Calculations on β-Si$_{3}$N$_{4}$(10-10) (clean starting surface, Cl(ads) surface density 6.0 nm⁻²) (A = 1.32 nm² per surface cell) with r2SCAN+rVV10 (remark: a rebuilt layer, which a real surface needn't reach; from a provisional projection) yield a mean ICOHP of the intact back bonds to N before the modification (surface Si bonded to 1 Cl of the added atoms) of -9.27 eV and a mean ICOHP of the intact back bonds to N after the modification (surface Si bonded to 1 Cl of the added atoms) of -7.94 eV.

Calculations on initially bare cubic TaN(100), after replacing 5.2 N per nm² by 3 F each (A = 0.77 nm² per surface cell) with r2SCAN+rVV10 (remark: a rebuilt layer, which a real surface needn't reach; from a provisional projection; r2SCAN+rVV10's magnetism here may be an artefact; the slab may be too thin; the starting surface has a lower form) yield a mean ICOHP of the intact back bonds to N before the modification (surface Ta bonded to 1 F of the added atoms) of -3.87 eV and a mean ICOHP of the intact back bonds to N after the modification (surface Ta bonded to 1 F of the added atoms) of -3.88 eV.

With r2SCAN+rVV10, we obtain for the clean (10-10) surface of GaN following HF adsorption to a coverage of 6.1 molecules/nm² (A = 0.99 nm² per surface cell) (remark: from a provisional projection) a mean ICOHP of the intact back bonds to N before the modification (surface Ga bonded to 1 F of the added atoms) of -6.69 eV and a mean ICOHP of the intact back bonds to N after the modification (surface Ga bonded to 1 F of the added atoms) of -5.58 eV.

Calculations on AlN (10-10) surface, bare before adsorption, with 8.6 × 10¹⁴ H atoms/cm² adsorbed (A = 0.93 nm² per surface cell) with r2SCAN+rVV10 (remark: from a provisional projection) yield a mean ICOHP of the intact back bonds to N before the modification (surface Al bonded to 1 H of the added atoms) of -6.41 eV and a mean ICOHP of the intact back bonds to N after the modification (surface Al bonded to 1 H of the added atoms) of -5.18 eV.

With r2SCAN+rVV10, we obtain for initially bare TiN(100), after adsorbing 11.2 Cl per nm² (0.71 nm² cell) (remark: a rebuilt layer, which a real surface needn't reach; from a provisional projection) a mean ICOHP of the intact back bonds to N before the modification (surface Ti bonded to 1 Cl of the added atoms) of -3.52 eV and a mean ICOHP of the intact back bonds to N after the modification (surface Ti bonded to 1 Cl of the added atoms) of -3.27 eV.